formula; symmetry; system; theory; remark; result
Cs2CuTe2; C2/m; -; DFT (PBEsol); -; "ρ_calc 5.240 g/cm3; mean nearest-neighbour (NN) spacing 3.111 Å; lattice constant a 11.81 Å; unit-cell parameter b 8.430 Å; length of lattice vector c 3.939 Å; cell angle beta (conventional cell) 109.2 °"
trigonal Au₃In₂Pd; P3m1, #156; -; DFT (PBEsol); -; "ρ_calc 13.77 g/cm3; mean nearest-neighbour (NN) spacing 2.765 Å; lattice constant a 3.220 Å; length of lattice vector c 12.46 Å; average distance from the Pd site to its 6 nearest neighbors 2.729 Å"
cubic AlCo₄W; F-43m, #216; -; DFT (PBEsol); -; "ρ_calc 10.78 g/cm3; mean nearest-neighbour (NN) spacing 2.425 Å; lattice constant a 6.505 Å; average distance from the Co site to its 6 nearest neighbors 2.300 Å"
monoclinic BiCs₄O₅P; Cm, #8; -; DFT (r2SCAN); -; "ρ_calc 4.941 g/cm3; mean nearest-neighbour (NN) spacing 2.239 Å; lattice constant a 10.54 Å; unit-cell parameter b 6.902 Å; length of lattice vector c 8.026 Å; cell angle beta (conventional cell) 101.2 °"
trigonal Al₂As₃In₂Sb; P3m1, #156; -; DFT (r2SCAN); -; "ρ_calc 4.794 g/cm3; mean nearest-neighbour (NN) spacing 2.566 Å; lattice constant a 4.244 Å; length of lattice vector c 14.00 Å; average distance from the Sb site to its 4 nearest neighbors 2.646 Å"
monoclinic Fe₃Ni₃Pt₄Ru₂; P2/m, #10; -; DFT (PBEsol); not the ground state; "ρ_calc 14.34 g/cm3; mean nearest-neighbour (NN) spacing 2.579 Å; lattice constant a 5.232 Å; unit-cell parameter b 3.746 Å; length of lattice vector c 8.108 Å; cell angle beta (conventional cell) 104.9 °"
Cd2Hg2SeTe3; P3m1; -; DFT (r2SCAN); -; "ρ_calc 6.652 g/cm3; mean nearest-neighbour (NN) spacing 2.776 Å; lattice constant a 4.578 Å; length of lattice vector c 14.96 Å; average distance from the Hg site to its 4 nearest neighbors 2.806 Å"
orthorhombic NbNi₅RuW; Pmm2, #25; -; DFT (r2SCAN); -; "ρ_calc 11.29 g/cm3; mean nearest-neighbour (NN) spacing 2.542 Å; lattice constant a 3.634 Å; unit-cell parameter b 3.752 Å; length of lattice vector c 7.239 Å; average distance from the Ni site to its 12 nearest neighbors 2.592 Å"
FeIrPtGa; F-43m; -; DFT (r2SCAN); -; "ρ_calc 15.16 g/cm3; mean nearest-neighbour (NN) spacing 2.632 Å; lattice constant a 6.079 Å; average distance from the Pt site to its 8 nearest neighbors 2.632 Å"
tetragonal Mn₂P₂Ti; I4/mmm, #139; -; DFT (PBEsol); -; "ρ_calc 5.937 g/cm3; mean nearest-neighbour (NN) spacing 2.306 Å; lattice constant a 3.739 Å; length of lattice vector c 8.789 Å; average distance from the Ti site to its 16 nearest neighbors 2.875 Å"
monoclinic AgAl₅Co₂Cu₂; C2/m, #12; -; DFT (r2SCAN); -; "ρ_calc 5.865 g/cm3; mean nearest-neighbour (NN) spacing 2.445 Å; lattice constant a 12.05 Å; unit-cell parameter b 4.030 Å; length of lattice vector c 6.720 Å; cell angle beta (conventional cell) 122.2 °"
CaHfN2; Imma; C2/m order; DFT (r2SCAN); -; "ρ_calc 7.995 g/cm3; mean nearest-neighbour (NN) spacing 2.272 Å; lattice constant a 6.555 Å; unit-cell parameter b 9.390 Å; length of lattice vector c 6.656 Å"
rhombohedral CuGeILa; R-3m, #166; -; r2SCAN+D3(BJ); -; "ρ_calc 6.077 g/cm3; mean nearest-neighbour (NN) spacing 2.747 Å; lattice constant a 4.203 Å; length of lattice vector c 43.09 Å; average distance from the Cu site to its 4 nearest neighbors 2.461 Å"
monoclinic Ge₂Pt₅Si₃; P2/m, #10; at 4.5 GPa; DFT (r2SCAN); -; "ρ_calc 12.53 g/cm3; mean nearest-neighbour (NN) spacing 2.516 Å; average distance from the Pt site to its 12 nearest neighbors 2.838 Å"
orthorhombic AlPtRh₃; Imm2, #44; -; DFT (PBEsol); -; "ρ_calc 12.74 g/cm3; mean nearest-neighbour (NN) spacing 2.648 Å; lattice constant a 2.738 Å; unit-cell parameter b 3.717 Å; length of lattice vector c 13.59 Å; average distance from the Rh site to its 12 nearest neighbors 2.689 Å"
orthorhombic Nb₃TaTi; Fmm2, #42; -; DFT (r2SCAN); -; "ρ_calc 9.449 g/cm3; mean nearest-neighbour (NN) spacing 2.841 Å; lattice constant a 3.304 Å; unit-cell parameter b 4.625 Å; length of lattice vector c 23.35 Å; mean radius of the first coordination shell around the niobium site 2.942 Å"